Simulation summary

1. otherwise H-terminated Ge(110), reaction GeCl4(g) → GeCl3* + Cl* (dissociative adsorption) at two bonded surface atoms (bare Ge and bare Ge), 1.36 nm² cell: r²SCAN+rVV10 zero-point correction to the activation barrier (from the adsorbed state) 0.00 eV, zero-point correction to the transition-state energy (relative to the separated reactants) 0.01 eV, zero-point correction to the adsorption energy before reaction 0.01 eV, zero-point correction to the reaction energy (from the separated reactants to the product) 0.03 eV
2. OH-terminated SiO2(101) (α-cristobalite, single silanols, 4.9 OH nm⁻²), etch step (*NH)2(*O)SiF + HCl(g) → (*NH)2SiClF + *OH (HCl breaking the Si-O back bond; NH in place of two of the site's O neighbours), 1.63 nm² cell: r²SCAN+rVV10 zero-point correction to the activation barrier (from the adsorbed state) 0.05 eV, zero-point correction to the transition-state energy (relative to the separated reactants) 0.10 eV, zero-point correction to the adsorption energy before reaction 0.05 eV, zero-point correction to the reaction energy (from the separated reactants to the product) 0.12 eV
3. otherwise H-terminated Si(111), reaction Si2H6(g) → Si2H5* + H* (dissociative adsorption) at two neighbouring top atoms (bare Si and bare Si), 1.15 nm² cell: r²SCAN+rVV10 (remark: the saddle may be that of another motion) zero-point correction to the activation barrier (from the adsorbed state) -0.02 eV, zero-point correction to the transition-state energy (relative to the separated reactants) -0.01 eV
4. (10-10) face of AlN with all outermost Al singly NH2-terminated and all outermost N singly H-terminated, reaction NH2* + H2S → SH* + NH3 (surface group's replacement), 0.93 nm² cell: r²SCAN+rVV10 zero-point correction to the activation barrier (from an intermediate) 0.03 eV, zero-point correction to the transition-state energy (relative to the separated reactants) 0.16 eV, zero-point correction to the adsorption energy before reaction 0.05 eV, zero-point correction to the reaction energy (from the separated reactants to the separated products) 0.07 eV
5. amorphous AlOF, ligand transfer F* + SiCl2(CH3)2 → Cl* + SiFCl(CH3)2, which hands Cl to a top Al atom (originally bonded to 4 F and 2 O), 1.39 nm² cell: r²SCAN+rVV10 (remark: one site of one small amorphous model; the starting site has a lower form) zero-point correction to the activation barrier (from the adsorbed state) -0.02 eV, zero-point correction to the transition-state energy (relative to the separated reactants) -0.02 eV, zero-point correction to the adsorption energy before reaction 0 eV, zero-point correction to the reaction energy (from the separated reactants to the separated products) 0.00 eV
6. H-covered Si(001) with 2×1 reconstruction, in which the first atom is dimerized with one Sb atom, reaction H* + H* → H2(g) (recombinative desorption) at neighbouring atoms of two dimers in one row (Si-H and Si-H), no H on Sb, 2.36 nm² cell: r²SCAN+rVV10 zero-point correction to the activation barrier -0.10 eV, zero-point correction to the reaction energy (to the separated products) -0.16 eV
7. dimerized Si0.5Ge0.5(100)-(2×1) with all dimer atoms singly capped by hydrogen, etch step (*Si)GeH3 → *SiH + GeH2(g) (GeH2 leaving; once the site has reacted with 2 H2), at the Ge that starts bonded to H at 1.53, H at 1.53, H at 1.54 and Si at 2.39 Å, whose 1.53 Å bond breaks, whose 2.39 Å bond breaks, 1.22 nm² cell: r²SCAN+rVV10 (remark: one random arrangement of the alloy; the saddle covers only part of the step) zero-point correction to the activation barrier -0.07 eV
8. (10-10) surface of β-Si3N4 covered by 4.5 NH2 and 4.5 NH per nm², reaction NH2* + HCOOH → O2CH* + NH3 (surface group's replacement), 1.32 nm² cell: r²SCAN+rVV10 zero-point correction to the activation barrier (from the adsorbed state) 0.08 eV, zero-point correction to the transition-state energy (relative to the separated reactants) 0.07 eV, zero-point correction to the adsorption energy before reaction -0.01 eV, zero-point correction to the reaction energy (from the separated reactants to the separated products) -0.06 eV
9. otherwise clean Si(001)-2×1, with one P atom just under the site, reaction PH2* → PH* + H* (decomposition of an adsorbed fragment; the group's H moves to a surface Si atom that is two bonds from its site, and its P atom bonds to a surface Si atom that is two bonds from its site) at the two atoms of one dimer (Si-PH2 and Si-H), 2.36 nm² cell: r²SCAN+rVV10 (remark: a bare dimer is flat rather than buckled in some state) zero-point correction to the activation barrier -0.09 eV, zero-point correction to the reaction energy 0.00 eV
10. Ru(0001) with its terrace covered by 1.0 O per nm², etch step *RuO3 + *O → RuO4(g) (the Ru is an adatom, and takes O from the terrace), 1.01 nm² cell: r²SCAN+rVV10 (remark: the saddle may be that of another motion) zero-point correction to the activation barrier -0.06 eV
11. fluorinated α-Al2O3(0001), with 15.3 bridging F per nm², etch step *AlF3 + *O + HF(g) + H2O(g) → *AlF3-F + *O-H + H2O(g) (HF splitting its H-F bond over AlF3 and O, with H2O as the proton's relay), 1.37 nm² cell: r²SCAN+rVV10 zero-point correction to the activation barrier (from the adsorbed state) 0.02 eV, zero-point correction to the transition-state energy (relative to the separated reactants) 0.17 eV, zero-point correction to the co-adsorption energy of both molecules before reaction 0.15 eV
12. Ga-adatom-stabilized clean GaN(0001)-(2×2) surface, reaction PH3(g) → PH2* + H* (dissociative adsorption; PH2 goes to the Ga rest atom and H to the Ga adatom) at an adatom and the nearest rest atom (bare Ga and bare Ga), 1.05 nm² cell: r²SCAN+rVV10 zero-point correction to the activation barrier (from the adsorbed state) -0.14 eV, zero-point correction to the transition-state energy (relative to the separated reactants) -0.04 eV, zero-point correction to the adsorption energy before reaction 0.10 eV, zero-point correction to the reaction energy (from the separated reactants to the product) 0.03 eV
13. hydroxylated monoclinic ZrO2(001), with 7.5 bridging OH per nm², reaction O-H* + AlMe2(OiPr) → O-AlMe(OiPr)* + CH4 (first ligand exchange), 1.07 nm² cell: r²SCAN+rVV10 zero-point correction to the activation barrier (from the adsorbed state) -0.09 eV, zero-point correction to the transition-state energy (relative to the separated reactants) -0.04 eV, zero-point correction to the adsorption energy before reaction 0.04 eV, zero-point correction to the reaction energy (from the separated reactants to the separated products) 0.01 eV
14. otherwise H-terminated Si0.75Ge0.25(001)-(2×1), coherently strained to Si (−1.0% strain), reaction Si2H6(g) → SiH3* + SiH3* (dissociative adsorption) at the two atoms of one dimer (bare Si and bare Si), 2.36 nm² cell: r²SCAN+rVV10 (remark: one random arrangement of the alloy) zero-point correction to the activation barrier (from the adsorbed state) -0.07 eV, zero-point correction to the transition-state energy (relative to the separated reactants) -0.04 eV, zero-point correction to the adsorption energy before reaction 0.03 eV, zero-point correction to the reaction energy (from the separated reactants to the product) 0.04 eV
15. Au(111) with its terrace covered by 0.9 Cl per nm², etch step *Au + *Cl → AuCl(g) (the Au is an adatom, and takes Cl from the terrace), 1.16 nm² cell: r²SCAN+rVV10 zero-point correction to the activation barrier 0.00 eV, zero-point correction to the reaction energy (to the separated products) -0.02 eV
16. Ir(111) with 8.8 O per nm² on its terrace, etch step *IrO + *O → IrO2(g) (the Ir is an adatom, and takes O from the terrace), 1.02 nm² cell: r²SCAN+rVV10 zero-point correction to the activation barrier -0.03 eV